Computed values

Formula  Symmetry  Case  Functional  Percentage contribution of four-phonon processes to the scattering of heat-carrying phonons  Wigner coherence term as a percentage of total κL
K2Mg(CO3)2  R-3m  at 300 K  r2SCAN meta-GGA  13  10